Simulation summary

theta-Al$_{2}$O$_{3}$, Mg substituting for Al, charge +1, spin 1, on the Al site with 6 O at a mean 1.93 Å, about Cs symmetry, nucleus: O with 3 Al at 1.77 to 1.87 Å, 2.62 Å from the atom with the most spin, mean of 2 alike by hybrid DFT (HSE06) => isotropic ¹⁷O HFCC -5.48 MHz, anisotropic ¹⁷O hyperfine coupling constant b (A∥ = a + 2b) -5.36 MHz, ¹⁷O NQCC 3.82 MHz, asymmetry parameter η 0.38, ∫(ρ↑ − ρ↓) dV over the atom's Voronoi cell 0.059 electrons, s contribution to the site's PAW-sphere spin magnetisation 0.002 electrons
near-interfacial O atom occupying one C site in a stack of SiO$_{2}$ on the polar planes of 4H-SiC, in 4H-SiC at a depth of 0.5 Å from its Si-face (0001) interface with SiO$_{2}$ (no. 1), 4 Si in the site's first shell by hybrid DFT (HSE06) (remark: one site in one model; its depth differs with its charge; this method missed its lab check) => vertical charge transition level (charge +2 to +1) above the valence-band maximum of 4H-SiC 2.36 eV, lattice relaxation energy following the vertical +2 → +1 transition 0.86 eV, vertical charge transition level (charge +1 to +2) above the valence-band maximum of 4H-SiC 0.41 eV, lattice relaxation energy following the vertical +1 → +2 transition 1.08 eV, mass-weighted structural difference between the equilibrium geometries in charge states +2 and +1 2.6 amu^½ Å
wurtzite GaN, complex formed by a native N interstitial and Mn substituting for Ga, charge 0, spin 5/2, about C1 symmetry, nucleus: Ga with 4 N at 1.85 to 1.92 Å, 3.62 Å from the atom with the most spin by hybrid DFT (HSE06) (remark: a state with opposed spins is lower; not HSE06's ground state) => ⁶⁹Ga nuclear quadrupole coupling eQV_zz/h 24.7 MHz, asymmetry parameter η 0.12, ∫(ρ↑ − ρ↓) dV over the atom's Voronoi cell -0.013 electrons, s contribution to the site's PAW-sphere spin magnetisation -0.007 electrons, N$_{p}$↑ − N$_{p}$↓ in the atom's PAW sphere -0.021 electrons, d-projected spin magnetization within the atom's PAW sphere 0.005 electrons
fragmentation of surface-bound SiH$_{3}$CH$_{3}$ into surface-bound CH$_{3}$ and SiH$_{3}$ on CoSi(100) with Co/Si termination and a pre-existing Si adlayer of 13.7 atoms nm⁻², 1.17 nm² of surface per periodic cell by harmonic transition-state theory on RPBE//rev-vdW-DF2 (remark: the reactant is unbound in this method, so this means little) => log10 of the forward rate constant in s⁻¹ at 200 °C -9.8, log10 of the forward rate constant in s⁻¹ at 300 °C -6.2, log10 of the forward rate constant in s⁻¹ at 400 °C -3.6